At the scalar-relativistic r2SCAN level, an isolated pair of neutral Zn and Br atoms (lowest electronic state found, spin-unrestricted) shows a net number of unpaired spins at a separation of 2 Å of 1 and a net number of unpaired spins at a separation of 2.2 Å of 1.
At the scalar-relativistic Hartree-Fock level, an isolated Zr⁰–Xe⁰ atom pair (lowest electronic state found, spin-unrestricted) (remark: unlike r2SCAN's) shows a net number of unpaired spins at a separation of 2 Å of 4.
At the scalar-relativistic r2SCAN level, an isolated Sc⁰–Y⁰ atom pair (lowest electronic state found, spin-unrestricted) shows a net number of unpaired spins at a separation of 2 Å of 0.00, a net number of unpaired spins at a separation of 2.2 Å of 4 and a net number of unpaired spins at a separation of 2.4 Å of 4.
According to scalar-relativistic MP2, an isolated Li⁰–Tc⁰ atom pair (lowest electronic state found, spin-unrestricted) (remark: unlike r2SCAN's) has a net number of unpaired spins at a separation of 0.1 Å of 0.00, a net number of unpaired spins at a separation of 0.125 Å of 0.00, a net number of unpaired spins at a separation of 0.15 Å of 0.00 and a net number of unpaired spins at a separation of 0.2 Å of 0.00.
At the scalar-relativistic LDA level, an isolated pair of neutral Cd and Os atoms (lowest electronic state found, spin-unrestricted) (remark: unlike r2SCAN's) shows a net number of unpaired spins at a separation of 0.8 Å of 0.00, a net number of unpaired spins at a separation of 1.4 Å of 0.00, a net number of unpaired spins at a separation of 1.6 Å of 0.00, a net number of unpaired spins at a separation of 2 Å of 2 and a net number of unpaired spins at a separation of 2.2 Å of 2.
At the scalar-relativistic MP2 level, an isolated pair of neutral Pd and Cd atoms (lowest electronic state found, spin-unrestricted) (remark: unlike r2SCAN's) shows a net number of unpaired spins at a separation of 1.2 Å of 0.00.
At the scalar-relativistic r2SCAN level, an isolated Ar⁰–Co⁰ atom pair (lowest electronic state found, spin-unrestricted) shows a net number of unpaired spins at a separation of 2 Å of 3, a net number of unpaired spins at a separation of 2.2 Å of 3, a net number of unpaired spins at a separation of 2.4 Å of 3, a net number of unpaired spins at a separation of 2.6 Å of 3 and a net number of unpaired spins at a separation of 2.8 Å of 3.
At the scalar-relativistic PBE0 level, an isolated P⁰–Nb⁰ atom pair (lowest electronic state found, spin-unrestricted) (remark: unlike r2SCAN's) shows a net number of unpaired spins at a separation of 0.25 Å of 0.00, a net number of unpaired spins at a separation of 0.3 Å of 0.00, a net number of unpaired spins at a separation of 0.35 Å of 0.00, a net number of unpaired spins at a separation of 0.4 Å of 0.00, a net number of unpaired spins at a separation of 1 Å of 0.00 and a net number of unpaired spins at a separation of 1.2 Å of 2.
According to scalar-relativistic r2SCAN, an isolated pair of neutral Y and Os atoms (lowest electronic state found, spin-unrestricted) has a net number of unpaired spins at a separation of 0.4 Å of 3, a net number of unpaired spins at a separation of 0.45 Å of 1, a net number of unpaired spins at a separation of 0.5 Å of 1, a net number of unpaired spins at a separation of 0.6 Å of 1, a net number of unpaired spins at a separation of 0.7 Å of 1 and a net number of unpaired spins at a separation of 0.8 Å of 1.
According to scalar-relativistic LDA, an isolated Cu⁰–Ge⁰ atom pair (lowest electronic state found, spin-unrestricted) (remark: unlike r2SCAN's) has a net number of unpaired spins at a separation of 1.4 Å of 1.
At the scalar-relativistic r2SCAN level, an isolated Rh⁰–Pd⁰ atom pair (lowest electronic state found, spin-unrestricted) shows a net number of unpaired spins at a separation of 2 Å of 3 and a net number of unpaired spins at a separation of 2.2 Å of 3.
According to scalar-relativistic r2SCAN, an isolated Ti⁰–Br⁰ atom pair (lowest electronic state found, spin-unrestricted) has a net number of unpaired spins at a separation of 0.25 Å of 1, a net number of unpaired spins at a separation of 0.3 Å of 1, a net number of unpaired spins at a separation of 0.35 Å of 1, a net number of unpaired spins at a separation of 0.4 Å of 1, a net number of unpaired spins at a separation of 0.45 Å of 1 and a net number of unpaired spins at a separation of 0.5 Å of 1.